Simulation summary

At the DFT (r2SCAN) level, Cr2ReOsB2 [Fmm2, No. 42] shows a mean atomic volume of 11 Å^3/atom.
According to DFT (r2SCAN), Gd2Pb [P63/mmc] has a formation energy from the elements of -0.6 eV per atom.